When Fe2Co3Ni2 (I4mm) is calculated with MEAM (force field), the bulk modulus B0 is 190 GPa. When TaNbC2 (C2) is calculated with PET-OMAD-S (machine-learned potential), the bulk modulus B0 is 291 GPa. When BaCaSn2O6 (P4/mmm) is calculated with SevenNet-l3i5 (machine-learned potential), the bulk modulus B0 is 143 GPa. We ran PET-OMAD-S (machine-learned potential) on In3Ga3N4As2 (P3m1) and found that its bulk modulus B0 is 104 GPa.